formula & space group & case & theory & specific surface energy [J/m^2] \\
\hline
(0 1 1)-oriented RhEr₂Si₃ surface & Fmmm & - & r2SCAN+rVV10 & 1.64 \\
(1 0 0)-oriented SnSrBa surface & Pnma & - & PBEsol & 0.54 \\
SrCa2AlO4F & I4/mcm & (100) surface & r2SCAN & 1.34 \\
Ra(NO₃)₂ (radium nitrate) & P2₁/m & (1 0 0) slab & r2SCAN+rVV10 & 0.24 \\